First-principles data

HSE06 gives O-deficient site (V_O) with added F close to the a-Al2O3/a-SiO2 interface (5.2 Å from interface 1 on the amorphous Al2O3 side) (remark: one site in one model; shallow levels aren't counted; includes a wider rearrangement of the stack) a stable charge with the Fermi level at the VBM of amorphous Al2O3 of 1 e and a stable charge with the Fermi level at the CBM of amorphous Al2O3 of -1 e.